DFT results

Compound & Symmetry & Case & Theory & Result \\
\hline
Al1 Cl6 Cu1 Mg1 & P1 & - & r2SCAN+rVV10 & theoretical density 2.72 g/cc; E_hull (compound itself excluded from the hull) 40 meV atom⁻¹; crystal binding energy relative to isolated atoms 3.62 eV per atom \\
Hf3Ti2Co5As5 & R3m & - & r²SCAN & volume per atom 15 Å^3/atom \\
F4 Li1 Mo1 & P2/c & - & r²SCAN & net spin moment 0.0 μB/atom \\
Ca3 O5 Si1 & P4/mmm & no spin & r²SCAN & compression modulus 155 GPa \\